{"compound": "TiAl(110) [P4/mmm]/SrAs(10-10) [P-62m]", "method": "r2SCAN+rVV10", "minimum atom–atom distance between film and substrate [Å]": 2.59, "interface dipole barrier [eV]": 1.36}
{"compound": "Rh(110) [Fm-3m]/YPO4(100) [I41/amd]", "method": "r2SCAN+rVV10", "minimum atom–atom distance between film and substrate [Å]": 2.08, "interface dipole barrier [eV]": -0.0175}
{"compound": "P21/c NdSe2(100) on Fd-3m Si(100)", "method": "r2SCAN+rVV10", "minimum atom–atom distance between film and substrate [Å]": 2.35, "interface dipole barrier [eV]": 0.471}
{"compound": "P63/mmc Zr(0001) on P42/mnm MgSb2O6(001), fit 3", "method": "r2SCAN+rVV10", "minimum atom–atom distance between film and substrate [Å]": 2.00, "interface dipole barrier [eV]": -0.674}
{"compound": "Nb(110) [Im-3m]/Zn3P2(100) [P42/nmc]", "method": "r2SCAN+rVV10", "minimum atom–atom distance between film and substrate [Å]": 2.49, "interface dipole barrier [eV]": -0.0114}
{"compound": "RuB2(110) [Pmmn]/CuGaSe2(110) [I-42d]", "method": "r2SCAN+rVV10", "minimum atom–atom distance between film and substrate [Å]": 2.09, "interface dipole barrier [eV]": 0.864}
{"compound": "TbMg(110) [Pm-3m]/CaF2(110) [Fm-3m]", "method": "r2SCAN+rVV10", "minimum atom–atom distance between film and substrate [Å]": 2.38, "interface dipole barrier [eV]": 2.89}
{"compound": "Mg(10-11) [P63/mmc]/KSnAs(10-10) [P63mc]", "method": "r2SCAN+rVV10", "minimum atom–atom distance between film and substrate [Å]": 2.79, "interface dipole barrier [eV]": 0.953}
{"compound": "PtSi(011) [Pnma]/CdS(10-10) [P63mc]", "method": "r2SCAN+rVV10", "minimum atom–atom distance between film and substrate [Å]": 2.20, "interface dipole barrier [eV]": 0.676}
{"compound": "Re(10-11) [P63/mmc]/Sr2Sn(100) [Pnma]", "method": "r2SCAN+rVV10", "minimum atom–atom distance between film and substrate [Å]": 2.75, "interface dipole barrier [eV]": 3.49}
{"compound": "NiSi(001) [Pnma]/Ca2SiO4(100) [Pnma]", "method": "r2SCAN+rVV10", "minimum atom–atom distance between film and substrate [Å]": 1.83, "interface dipole barrier [eV]": 3.76}
{"compound": "Ti5Si3(10-10) [P63/mcm]/Ba3GeO(010) [Pnma]", "method": "r2SCAN+rVV10", "minimum atom–atom distance between film and substrate [Å]": 1.83, "interface dipole barrier [eV]": 1.93}
{"compound": "Ta3B2(111) [P4/mbm]/CuBS2(110) [I-42d]", "method": "r2SCAN+rVV10", "minimum atom–atom distance between film and substrate [Å]": 1.99, "interface dipole barrier [eV]": -0.167}
{"compound": "Im-3m Nb(110) on Pnma Ca2Sn(100)", "method": "r2SCAN+rVV10", "minimum atom–atom distance between film and substrate [Å]": 2.70, "interface dipole barrier [eV]": 2.51}
{"compound": "Ag(110) [Fm-3m]/AlGaAs2(100) [P-4m2] [zincblende (110)], fit 4", "method": "r2SCAN+rVV10", "minimum atom–atom distance between film and substrate [Å]": 2.53, "interface dipole barrier [eV]": -0.461}
{"compound": "Pt(100) [Fm-3m]/Sm2O2S(01-11) [P-3m1]", "method": "r2SCAN+rVV10", "minimum atom–atom distance between film and substrate [Å]": 2.10, "interface dipole barrier [eV]": 1.95}